Simulation summary

Q: What does mBEEF give for LuCo4Au (space group F-43m)?
A: The magnetic moment is 1.0 μ_B/atom.